DFT results

compound; space group; method; result
hexagonal scandium zirconium indium nitride (ScZrInN); #186; DFT-r2SCAN; "spin polarisation of the current, negative for the minority spin 0.0 %; lowest plasma frequency of any direction 0.88 eV; highest plasma frequency of any direction 4.42 eV; resistivity times mean free path 23.9 10⁻¹⁶ Ω m²; resistivity times mean free path, along the best axis 16.3 10⁻¹⁶ Ω m²; resistivity times mean free path, along the worst axis 334.4 10⁻¹⁶ Ω m²"
tetragonal lithium magnesium aluminum silicide (Li4Mg2AlSi); #115; DFT-r2SCAN; spin polarisation of the current, negative for the minority spin 0.0 %
tetragonal calcium palladium nitride (CaPdN); #123; r2SCAN+rVV10; "spin polarisation of the current, negative for the minority spin 0.0 %; root-mean-square Fermi velocity 2.53 10⁵ m/s; lowest plasma frequency of any direction 2.29 eV; resistivity times mean free path 24.5 10⁻¹⁶ Ω m²; resistivity times mean free path, along the best axis 23.2 10⁻¹⁶ Ω m²; resistivity times mean free path, along the worst axis 25.3 10⁻¹⁶ Ω m²"
orthorhombic copper tantalum selenide (CuTa2Se5); #63; r2SCAN+rVV10; "spin polarisation of the current, negative for the minority spin 0.0 %; root-mean-square Fermi velocity 3.46 10⁵ m/s; lowest plasma frequency of any direction 0.50 eV; resistivity times mean free path 30.5 10⁻¹⁶ Ω m²; resistivity times mean free path, along the best axis 13.2 10⁻¹⁶ Ω m²; resistivity times mean free path, along the worst axis 451.4 10⁻¹⁶ Ω m²"
trigonal Ti8In4BN3; #164; r2SCAN+rVV10; "spin polarisation of the current, negative for the minority spin 0.0 %; root-mean-square Fermi velocity 2.70 10⁵ m/s; lowest plasma frequency of any direction 2.10 eV; resistivity times mean free path 20.2 10⁻¹⁶ Ω m²; resistivity times mean free path, along the best axis 16.0 10⁻¹⁶ Ω m²; resistivity times mean free path, along the worst axis 42.1 10⁻¹⁶ Ω m²"
hexagonal zirconium nickel antimonide (Zr5NiSb3); #193; DFT-r2SCAN; "spin polarisation of the current, negative for the minority spin 0.0 %; lowest plasma frequency of any direction 2.21 eV; highest plasma frequency of any direction 4.46 eV; resistivity times mean free path 18.2 10⁻¹⁶ Ω m²; resistivity times mean free path, along the best axis 9.5 10⁻¹⁶ Ω m²; resistivity times mean free path, along the worst axis 33.7 10⁻¹⁶ Ω m²"
3R-TaS2; -; DFT-r2SCAN; "spin polarisation of the current, negative for the minority spin 0.0 %; lowest plasma frequency of any direction 0.60 eV; highest plasma frequency of any direction 3.70 eV; resistivity times mean free path 16.6 10⁻¹⁶ Ω m²; resistivity times mean free path, along the best axis 11.2 10⁻¹⁶ Ω m²; resistivity times mean free path, along the worst axis 365.2 10⁻¹⁶ Ω m²"
hexagonal lutetium yttrium germanide (Lu3Y2Ge3); #193; DFT-r2SCAN; "spin polarisation of the current, negative for the minority spin 0.0 %; lowest plasma frequency of any direction 1.67 eV; highest plasma frequency of any direction 1.85 eV; resistivity times mean free path 43.2 10⁻¹⁶ Ω m²; resistivity times mean free path, along the best axis 33.7 10⁻¹⁶ Ω m²; resistivity times mean free path, along the worst axis 50.2 10⁻¹⁶ Ω m²"
hexagonal intermetallic LuIrIn; #189; r2SCAN+rVV10; "spin polarisation of the current, negative for the minority spin 0.0 %; root-mean-square Fermi velocity 3.91 10⁵ m/s; lowest plasma frequency of any direction 2.69 eV; resistivity times mean free path 19.2 10⁻¹⁶ Ω m²; resistivity times mean free path, along the best axis 12.2 10⁻¹⁶ Ω m²; resistivity times mean free path, along the worst axis 26.9 10⁻¹⁶ Ω m²"
monoclinic intermetallic Ga3Al; #8; r2SCAN+rVV10; "spin polarisation of the current, negative for the minority spin 0.0 %; root-mean-square Fermi velocity 10.49 10⁵ m/s; lowest plasma frequency of any direction 2.10 eV; resistivity times mean free path 29.6 10⁻¹⁶ Ω m²; resistivity times mean free path, along the best axis 16.3 10⁻¹⁶ Ω m²; resistivity times mean free path, along the worst axis 93.5 10⁻¹⁶ Ω m²"
monoclinic chromium aluminum silicide (Cr3AlSi5); #5; DFT-r2SCAN; "spin polarisation of the current, negative for the minority spin -100 %; lowest plasma frequency of any direction 1.11 eV; highest plasma frequency of any direction 2.18 eV; resistivity times mean free path 47.1 10⁻¹⁶ Ω m²; resistivity times mean free path, along the best axis 31.2 10⁻¹⁶ Ω m²; resistivity times mean free path, along the worst axis 71.3 10⁻¹⁶ Ω m²"
orthorhombic Y2Pt2Ge3As; #71; DFT-r2SCAN; "spin polarisation of the current, negative for the minority spin 0.0 %; lowest plasma frequency of any direction 1.44 eV; highest plasma frequency of any direction 4.36 eV; resistivity times mean free path 36.6 10⁻¹⁶ Ω m²; resistivity times mean free path, along the best axis 17.7 10⁻¹⁶ Ω m²; resistivity times mean free path, along the worst axis 133.1 10⁻¹⁶ Ω m²"
hexagonal ZrRuP; -; r2SCAN+rVV10; "spin polarisation of the current, negative for the minority spin 0.0 %; root-mean-square Fermi velocity 2.46 10⁵ m/s; lowest plasma frequency of any direction 2.01 eV; resistivity times mean free path 15.6 10⁻¹⁶ Ω m²; resistivity times mean free path, along the best axis 7.6 10⁻¹⁶ Ω m²; resistivity times mean free path, along the worst axis 32.5 10⁻¹⁶ Ω m²"
monoclinic lanthanum lutetium bismuth oxide (LaLuBiO2); #12; r2SCAN+rVV10; "spin polarisation of the current, negative for the minority spin 0.0 %; root-mean-square Fermi velocity 11.51 10⁵ m/s; lowest plasma frequency of any direction 0.11 eV; resistivity times mean free path 52.1 10⁻¹⁶ Ω m²; resistivity times mean free path, along the best axis 17.4 10⁻¹⁶ Ω m²; highest plasma frequency 5.70 eV"
hexagonal bismuth tantalum sulfide (BiTaS2); #194; DFT-r2SCAN; "spin polarisation of the current, negative for the minority spin 0.0 %; lowest plasma frequency of any direction 1.92 eV; highest plasma frequency of any direction 6.20 eV; resistivity times mean free path 22.1 10⁻¹⁶ Ω m²; resistivity times mean free path, along the best axis 15.9 10⁻¹⁶ Ω m²; resistivity times mean free path, along the worst axis 98.4 10⁻¹⁶ Ω m²"
Nb4C3; Pm-3m; r2SCAN+rVV10; spin polarisation of the current, negative for the minority spin 0.0 %